First-principles data

Ti₄IrAu (space group P4/mmm) by DFT-PBEsol -> C33 187.1 GPa, C44 107.2 GPa, ν_H 0.310, longitudinal acoustic velocity (polycrystalline average) 5.106 km s⁻¹, transverse wave speed c_T in a polycrystalline solid 2.681 km s⁻¹, θ_D^el 355.9 K
Rh₂CoSe₆ (space group C2/m) by DFT-PBEsol -> density of states N(E) averaged over approximately E_F ± 0.2 eV 0.292 states/eV per atom, G_Hill 58.11 GPa, VRH Young's modulus 148.3 GPa, ν_H 0.276, longitudinal acoustic velocity (polycrystalline average) 4.965 km s⁻¹, transverse wave speed c_T in a polycrystalline solid 2.760 km s⁻¹
Al₂MnWO₈ (space group Cmmm) by PET-OMat-S (machine-learned potential) -> softest optical mode frequency at q = 0 (negative if unstable) 135.9 cm-1
ordered Ag₃In₀.₅Al₀.₅ (112̄0) (space group R3̄), 11.5 Å thick layer by DFT-PBEsol -> density of states N(E) averaged over approximately E_F ± 0.2 eV 0.271 states/eV per atom
Sc₂Al₃SiGe (space group Cm) by BEEF-vdW -> volume 17 A^3/atom
VMoAs₄ (010) (space group Cm), 8.2 Å thick layer by DFT-PBEsol -> density of states N(E) averaged over approximately E_F ± 0.2 eV 0.441 states/eV per atom
K5RbBr6 (space group Cm) by DFT-PBEsol -> average ε_∞ 2.613, polarization-averaged long-wavelength refractive index 1.616
Mn₂Fe₂Co (101̄1) (space group R3̄m), 4.2 Å thick layer by PBEsol+DMFT -> calculated E_g 0.0 eV